PBEsol run on Ge3Si3N8 (R-3m), neutral Si vacancy, 28-atom cell finished: mean radial displacement of the defect's first coordination shell (positive outward) = 0.160 angstrom, largest host-atom relaxation distance = 0.272 angstrom
PBEsol run on GeSi₂N₄ (P2₁/m), Va_{N} (q = 0) defect (site 1 of 4), 28-atom supercell finished: mean radial displacement of the defect's first coordination shell (positive outward) = -0.100 angstrom, largest host-atom relaxation distance = 0.150 angstrom
PBEsol run on Ta₂Si₃C₅ (R3m), Va_{C} (q = 0) defect (site 2 of 5), 40-atom supercell finished: mean radial displacement of the defect's first coordination shell (positive outward) = -0.038 angstrom, largest host-atom relaxation distance = 0.374 angstrom
PBEsol run on ordered AlSb₀.₂₅As₀.₇₅ (P-42m), Al_{As} (q = 0) defect (site 2 of 2), biaxial ε∥ = +1.5% on (001), 64 atoms/cell finished: mean radial displacement of the defect's first coordination shell (positive outward) = 0.095 angstrom, largest host-atom relaxation distance = 0.191 angstrom
PBE run on hafnium carbide (HfC) (I4/mmm), Va_{C} (q = 0) defect, biaxial ε∥ = -0.8% on (001), 32 atoms/cell finished: mean radial displacement of the defect's first coordination shell (positive outward) = 0.074 angstrom, largest host-atom relaxation distance = 0.083 angstrom
PBEsol run on Ga₂InP₂As (Cm), Va_{Ga} (q = 0) defect, 30-atom supercell finished: mean radial displacement of the defect's first coordination shell (positive outward) = -0.255 angstrom, largest host-atom relaxation distance = 0.483 angstrom
PBE run on ordered Cd₀.₅Hg₀.₅Se (R3m), Cd_{Hg} (q = 0) defect, 28-atom supercell finished: mean radial displacement of the defect's first coordination shell (positive outward) = -0.021 angstrom, largest host-atom relaxation distance = 0.022 angstrom
PBEsol run on ordered Ta₀.₅Nb₀.₅N (Pmma), Va_{N} (q = 0) defect (next to 4 Nb and 2 Ta), 32-atom supercell finished: mean radial displacement of the defect's first coordination shell (positive outward) = -0.004 angstrom, largest host-atom relaxation distance = 0.037 angstrom